DFT results

1. Ca2ScSbO6 (P21/c), (010) surface, 11.3 Å film: PBEsol specific surface energy 1.40 J m⁻²
2. BaGa(100) slab (I4/mmm, no. 139), 11.0 Å film: PBEsol specific surface energy 0.69 J m⁻²
3. InPd2Y2(100) slab (P4/mbm, no. 127), 11.5 Å film: r²SCAN specific surface energy 1.40 J m⁻²
4. MgZnSe2 (Pna21), (110) surface, 10.7 Å film: r²SCAN specific surface energy 0.62 J m⁻²
5. AuCu5Sn6(11-20) slab (P-31m, no. 162), 7.2 Å film: HISS (remark: doubtful: it includes the strain energy of another functional's geometry) specific surface energy 0.84 J m⁻²
6. C2WY(110) slab (Pnma, no. 62), 7.2 Å film: LDA (remark: doubtful: it includes the strain energy of another functional's geometry) specific surface energy 2.75 J m⁻²
7. HfNbSn (I4/mmm), (001) surface, 22.7 Å film: r2SCAN+rVV10 (remark: doubtful: it includes the strain energy of another functional's geometry) specific surface energy 1.40 J m⁻²
8. Mo2NbW(110) slab (F-43m, no. 216), 9.0 Å film: PBEsol specific surface energy 3.10 J m⁻²
9. MgScZr2 (Pmm2), (110) surface, 5.1 Å film: r²SCAN specific surface energy 1.30 J m⁻²
10. BiGaSe3(001) slab (P21/m, no. 11), 20.0 Å film: r2SCAN+SOC (remark: doubtful: it includes the strain energy of another functional's geometry) specific surface energy 0.29 J m⁻²
11. HfAuN (I4/mmm), (100) surface, 3.9 Å film: MACE-MPA-0 (machine-learned potential) specific surface energy 1.22 J m⁻²
12. In8Sn3(100) slab (C2/m, no. 12), 10.2 Å film: HSE06 (remark: doubtful: it includes the strain energy of another functional's geometry) specific surface energy 0.38 J m⁻²
13. Ag2HgGeS2Se2 (Fmm2), (110) surface, 14.4 Å film: r²SCAN specific surface energy 0.44 J m⁻²
14. Pb3CdSSe3 (Cm), (010) surface, 8.4 Å film: SevenNet-0 (machine-learned potential) specific surface energy 0.17 J m⁻²
15. CaPt2ScTi(100) slab (I-4m2, no. 119), 13.1 Å film: r2SCAN+SOC specific surface energy 1.40 J m⁻²
16. Ag6Al(001) slab (C2/m, no. 12), 6.3 Å film: r²SCAN specific surface energy 1.11 J m⁻²